r2SCAN+rVV10 predicts that a neutral hafnium-on-platinum antisite defect (Hf(Pt)) in HfSnPt2Se8 in C2/m, No. 12 (pure-element reservoirs, 24-atom supercell) has a formation energy of -2.28 eV. HSE06 predicts that a neutral Te-on-Zn antisite (site 2 of 2) in HgZnTe2 in C222 (24-atom cell, from the pure elements) (remark: doubtful: it includes the strain energy of another functional's geometry) has a formation energy of 2.86 eV.